NbAl3 (space group I4/mmm), dissolved Os, rich limits set by the pure elements or spontaneous vacancies, ignoring other compounds by optB86b-vdW on r2SCAN geometries (remark: the same calculation in r2SCAN missed its lab check) → activation energy for Al-vacancy-mediated diffusion at equilibrium under Nb-rich conditions, referenced to the most stable site 2.71 eV, equilibrium activation energy Q for diffusion via Al vacancies in the Al-rich limit, measured from its lowest-energy site 5.18 eV
cubic PtAl$_{2}$ (platinum dialuminide) (space group Fm$\bar{3}$m), La solute, Δμ$_{i}$ ≤ 0 and vacancy E$_{f}$ ≥ 0 as the only bounds on the rich limits, no limits from other compounds by DFT-r2SCAN (remark: this method missed its lab check; may not be converged with the cell's size; this route is in doubt) → activation energy for Al-vacancy-mediated diffusion at equilibrium under Pt-rich conditions, referenced to the most stable site 0.91 eV, equilibrium activation energy Q for diffusion via Al vacancies in the Al-rich limit, measured from its lowest-energy site 3.08 eV
cubic RhAl (rhodium aluminide) (space group Pm$\bar{3}$m), Zr solute, Δμ$_{i}$ ≤ 0 and vacancy E$_{f}$ ≥ 0 as the only bounds on the rich limits, no limits from other compounds by PBEsol on r2SCAN geometries (remark: the same calculation in r2SCAN missed its lab check) → activation energy for Al-vacancy-mediated diffusion at equilibrium under Rh-rich conditions, referenced to the most stable site 2.29 eV, equilibrium activation energy Q for diffusion via Al vacancies in the Al-rich limit, measured from its lowest-energy site 4.23 eV